Calculations on monoclinic BiIn₇Sb₂Te₆ (C2, #5) with DFT (r2SCAN) yield a B0 of 26 GPa. With DFT (PBEsol), we obtain for Ba4ScSnSb2O12 (R-3m) a formation energy of -2.47 eV atom⁻¹. Calculations on hexagonal CaCuP (P6₃/mmc, #194) with r2SCAN+rVV10 yield a formation energy of -1.00 eV atom⁻¹. With DFT (r2SCAN), we obtain for trigonal Sc₄Nb₅C₄N₅ (P3̄m1, #164) a net magnetization of 0.00 μ_B/atom. Calculations on triclinic LiMoOBr₂F₃ (P1̄, #2) with hybrid DFT (HSE06) yield a calculated smallest direct gap of 2.17 eV. Calculations on hexagonal YPd₂Ga₃ (P6/mmm, #191) with DFT (r2SCAN) yield an average volume per atom of 17.3 A^3/atom. Calculations on cubic Zr₂CuZn (Fm3̄m, #225) with DFT (r2SCAN) yield a shear modulus of 28 GPa and a Young's modulus of 77 GPa. With DFT (r2SCAN), we obtain for the (132) surface of tetragonal GaSn₉ (I4̄, #82) a specific surface energy of 0.69 J/m2. With DFT (r2SCAN), we obtain for orthorhombic Rb₂PbO₃ (Cmc2₁, #36) a formation energy of -1.35 eV atom⁻¹. With hybrid DFT (HSE06), we obtain for tetragonal Ag₂CuAsS₄ (I4̄2m, #121) a formation energy of -0.18 eV atom⁻¹. Calculations on tetragonal CuAl₄As₃Te₂ (I4̄m2, #119) with DFT (r2SCAN) yield a formation energy of -0.53 eV atom⁻¹. With perturbation theory (r2SCAN), we obtain for orthorhombic ordered CdSb₀.₅As₀.₅ (Pca2₁, #29) (temperature: 600, bands: hse06, carriers: holes, doping: 19) a high-frequency dielectric constant ε∞ used in the AMSET calculation of 19.7. With HSEsol, we obtain for orthorhombic KCaBrCl₄ (Pnma, #62) (remark: without LO-TO splitting) a highest Γ-point phonon frequency of 294 cm^-1. Calculations on tetragonal ReMn₃Al₅Si₃ (P4mm, #99) with DFT (r2SCAN) yield a shear modulus of 135 GPa and a Young's modulus of 317 GPa. With r2SCAN+U, we obtain for monoclinic Cu₃GeO₄ (C2/m, #12) a formation energy of -1.15 eV atom⁻¹. With r2SCAN+rVV10, we obtain for the (0001) surface of rhombohedral As₂Te₂S (R3̄m, #166) an ionization energy of 5.02 eV.